Calculated properties

Ga0.5In0.5As/Al0.4375In0.5625P (substrate: In0.375Ga0.625As(001)) by HSE06+SOC -> conduction band lineup (Al0.4375In0.5625P measured from Ga0.5In0.5As) 0.625 eV, valence band lineup (Ga0.5In0.5As measured from Al0.4375In0.5625P) 0.642 eV, calculated bandgap of Ga0.5In0.5As 0.708 eV, calculated bandgap of Al0.4375In0.5625P 1.97 eV
β-Al0.25In0.25Ga1.5O3/β-Ga1.75Al0.25O3 (substrate: β-Al0.5Ga1.5O3(−201)) by a dielectric-dependent hybrid+SOC -> conduction band lineup (β-Ga1.75Al0.25O3 measured from β-Al0.25In0.25Ga1.5O3) 0.129 eV, calculated bandgap of β-Al0.25In0.25Ga1.5O3 5.12 eV, calculated bandgap of β-Ga1.75Al0.25O3 5.36 eV
Ga0.625In0.375As/Al0.5625In0.4375P (substrate: Ga0.625In0.375As(001)) by HSE06+SOC -> conduction band lineup (Al0.5625In0.4375P measured from Ga0.625In0.375As) 0.497 eV, valence band lineup (Ga0.625In0.375As measured from Al0.5625In0.4375P) 0.629 eV, calculated bandgap of Ga0.625In0.375As 0.743 eV, calculated bandgap of Al0.5625In0.4375P 1.87 eV
Zn0.625Cd0.375Se/MgS0.875Te0.125 on Zn0.75Cd0.25Se(001) by HSE06+SOC -> conduction band lineup (MgS0.875Te0.125 measured from Zn0.625Cd0.375Se) 0.918 eV, valence band lineup (Zn0.625Cd0.375Se measured from MgS0.875Te0.125) 0.706 eV, calculated bandgap of Zn0.625Cd0.375Se 1.84 eV, calculated bandgap of MgS0.875Te0.125 3.47 eV